DFT results

- HfNiAl in P-62m: r2SCAN meta-GGA shear modulus 79 GPa, Young's modulus 203 GPa
- Sr2BeSi2O7 in C2/c: r2SCAN meta-GGA shear modulus 53 GPa, Young's modulus 135 GPa
- AgTi$_2$NbTe$_6$ in C2/m, monoclinic: r2SCAN meta-GGA shear modulus 17 GPa, Young's modulus 42 GPa
- ScTi14Re5OsB18 in Amm2: r2SCAN meta-GGA shear modulus 185 GPa, Young's modulus 447 GPa
- NiZnAl$_2$ in Pnma, orthorhombic: r2SCAN meta-GGA shear modulus 53 GPa, Young's modulus 138 GPa
- NaSi$_2$N$_3$ in P3$_1$, trigonal: r2SCAN meta-GGA shear modulus 96 GPa, Young's modulus 244 GPa
- HfTaNb$_2$P$_3$S in P3m1, trigonal: r2SCAN meta-GGA shear modulus 118 GPa, Young's modulus 292 GPa
- YBiHf$_2$O$_8$ in P2, monoclinic: r2SCAN meta-GGA shear modulus 56 GPa, Young's modulus 145 GPa
- Nb$_7$C$_3$ in P6$_3$, hexagonal: r2SCAN meta-GGA shear modulus 74 GPa, Young's modulus 200 GPa
- TaNiB in Pnma, orthorhombic: r2SCAN meta-GGA shear modulus 186 GPa, Young's modulus 461 GPa
- Sc$_3$ZnO in Pm$\bar{3}$m, cubic: r2SCAN meta-GGA shear modulus 83 GPa, Young's modulus 199 GPa
- Ge$_2$SiAs$_4$ in I$\bar{4}$, tetragonal: r2SCAN meta-GGA shear modulus 36 GPa, Young's modulus 89 GPa
- ZrWNi$_6$ in P$\bar{6}$m2, hexagonal: r2SCAN meta-GGA shear modulus 95 GPa, Young's modulus 250 GPa
- ScTc$_2$SiC in Cmcm, orthorhombic: r2SCAN meta-GGA shear modulus 77 GPa, Young's modulus 203 GPa
- PbMg$_2$O$_4$ in P4$_1$22, tetragonal: r2SCAN meta-GGA shear modulus 63 GPa, Young's modulus 163 GPa
- pyrochlore Y$_2$Hf$_2$O$_7$: r2SCAN meta-GGA shear modulus 103 GPa, Young's modulus 260 GPa
- LiSi$_2$N$_3$ in P3$_1$, trigonal: r2SCAN meta-GGA shear modulus 132 GPa, Young's modulus 315 GPa
- Re$_2$Si in P$\bar{6}$2m, hexagonal: r2SCAN meta-GGA shear modulus 108 GPa, Young's modulus 289 GPa
- LaCuO3 in Pbcm: r2SCAN+U shear modulus 54 GPa, Young's modulus 143 GPa
- Sc$_3$ZrO in P4/mmm, tetragonal: r2SCAN meta-GGA shear modulus 37 GPa, Young's modulus 98 GPa
- Li$_2$ZnBe$_3$B$_2$O$_8$ in P$\bar{4}$, tetragonal: r2SCAN meta-GGA shear modulus 116 GPa, Young's modulus 291 GPa
- Ta2Si in I4/mcm: r2SCAN meta-GGA shear modulus 125 GPa, Young's modulus 317 GPa
- Zn$_2$GaTaN$_4$ in Pmn2$_1$, orthorhombic: r2SCAN meta-GGA shear modulus 72 GPa, Young's modulus 191 GPa
- L12 VCo$_3$: r2SCAN meta-GGA shear modulus 116 GPa, Young's modulus 296 GPa
- YNiAl in P$\bar{6}$2m, hexagonal: r2SCAN meta-GGA shear modulus 36 GPa, Young's modulus 97 GPa
- Ba$_2$TiSnO$_6$ in Amm2, orthorhombic: r2SCAN meta-GGA shear modulus 91 GPa, Young's modulus 224 GPa
- V$_4$N in P3$_1$21, trigonal: r2SCAN meta-GGA shear modulus 64 GPa, Young's modulus 176 GPa
- Zr6Re6AlSi5 in P-6: r2SCAN meta-GGA shear modulus 131 GPa, Young's modulus 327 GPa
- Ti$_3$Hg$_3$B$_4$ in P$\bar{3}$m1, trigonal: r2SCAN meta-GGA shear modulus 65 GPa, Young's modulus 168 GPa
- Ga4Ti3O12 in C2/m: r2SCAN meta-GGA shear modulus 87 GPa, Young's modulus 225 GPa
- YSc2Hf6Al3 in P4/mmm: r2SCAN meta-GGA shear modulus 58 GPa, Young's modulus 144 GPa
- Zr$_2$Ta$_2$NbAl$_{15}$ in P4/mmm, tetragonal: DFT (PBEsol) shear modulus 94 GPa, Young's modulus 226 GPa